crystal, system, method, remark, result
"hydroxylated (101) surface of α-cristobalite SiO2, 4.9 OH nm⁻², all single silanols", "reaction O-H* + WF6 → O-WF5* + HF (first ligand exchange), surface cell area 1.63 nm²", r2SCAN+rVV10, -, Bader charge of the reacting W atom at the transition state 3.46 e; Bader charge of the reacting F atom at the transition state -0.69 e
InGaZnO4 in the amorphous phase, "O atom (bonded to 2 Ga and 1 Zn; 2.81 Å from the defect) at an O vacancy holding one H (charge +1; as H on metal; the missing O was bonded to 1 In and 3 Ga; nearest metals Ga at 2.0 Å, Ga at 2.3 Å, Ga at 2.4 Å, In at 2.5 Å and Ga at 3.7 Å)", r²SCAN, such values missed their lab check; a learned potential made the glass, ¹⁷O quadrupole coupling constant (C_Q) 5.36 MHz; quadrupolar asymmetry parameter η_Q 0.43
bare W(110), "reaction [C2H5O]* + Mo(NtBu)2(NMe2)2 → NMe2* + [C2H5O]Mo(NtBu)2(NMe2) (Mo(NtBu)2(NMe2)2 = bis(tert-butylimido)bis(dimethylamido)molybdenum) at a full inhibitor layer of ethanol (bound by EtOH → C2H5O* + ½ H2; 6.7 per nm²), 1.48 nm² cell, gas at 10 Pa", transition-state theory on rev-vdW-DF2//r2SCAN+rVV10, "not checked against measurements; a higher saddle may lie on the way; an inhibitor lifts off the surface, over an unknown barrier; from a constrained structure, not a true saddle; the separated products may be too high; with estimated vibrations", "log10 of the net turnover frequency in s⁻¹ at 150 °C, neglecting competing reactions -31.9; log10 of the net turnover frequency in s⁻¹ at 250 °C, neglecting competing reactions -27.1; log10 of the net turnover frequency in s⁻¹ at 350 °C, neglecting competing reactions -23.7"
reaction Ru(CH2CHCH2)2(cod)* → Ru(CH2CHCH2)2* + cod* on Ru(0001), "cod: 1,5-cyclooctadiene", harmonic transition-state theory on r2SCAN+rVV10//rev-vdW-DF2, "the same calculation in rev-vdW-DF2 missed its lab check on barriers; it probably has a faster way to split; only an estimate, as no saddle converged", "decadic logarithm of the forward rate coefficient in s⁻¹ at 200 °C 0.3; decadic logarithm of the forward rate coefficient in s⁻¹ at 300 °C 2.8; decadic logarithm of the forward rate coefficient in s⁻¹ at 400 °C 4.6; log10 k_b (s⁻¹ per site, unit coverages) at 300 °C -26.1; log10 of the reactive sticking probability at 300 °C 0.0"
gas-phase reaction V(SiH3)Cl3 → VCl3 + SiH3, -, PBE0-D3(BJ), -, "d(V-Si) to the leaving ligand in the reactant 2.475 Å; summed Wiberg-Mayer bond order to the departing ligand 0.89; compliance-based force constant of the bond that breaks 121 N/m; net charge on the dissociating ligand in the undissociated reactant from Bader analysis 0.08 e; vertical bond dissociation energy, electronic energy only 144 kJ mol⁻¹"
Co substituting for Ru at the metastable form of the coincidence interface of RuAl(110) with O-terminated α-quartz SiO2(0001), "most energetically favourable site, 1 impurity atom per 1.26 nm², cell matching 10:6, misorientation 0°, strain on SiO2 1.1%/-1%", r²SCAN, "an idealized interface, with no sites tried inside the SiO2; the partner has distorted; the clean interface may be only metastable; the host has moments that may be an artifact; the interface was relaxed in a higher electronic state", Voronoi volume V_V of solute Co 16.4 Å^3
"NH2/NH-terminated β-Si3N4(0001) (6.0 NH2/nm², 6.0 NH/nm²)", "etch step (*N)2GeF2 + HF(g) + H2O(g) → (*N)GeF3···*NH + H2O(g) (HF adding across the Ge-N back bond, with H2O as the proton's relay; once the site has reacted with 1 HF; Ge in place of the reacting Si atom; the site also has a dative bond to *NH2), 1.50 nm² supercell", RPBE//r2SCAN+rVV10, r2SCAN+rVV10 missed its lab check on barriers, relative TS energy (separated reactants = 0) 0.47 eV; ΔE‡_rev (adsorbed products → TS) 0.61 eV
"tetragonal ZrO2:Ge (P42/nmc, Ge at 9.38% of cations)", "fully relaxed Zr29Ge3O64 supercell, one special quasi-random structure", LDA, "not checked against measurements; the cell is held, and may deform if free", ⟨ε_∞⟩ 5.49